Simulation summary

| Compound | Space group | Functional | Theoretical band gap [eV] | experiment |
|---|---|---|---|---|
| ThSi2-type yttrium disilicide | I4₁/amd | DFT (PBEsol) | 0.0 | YSi2 (phase not stated): band gap 0 eV (metallic, no gap) |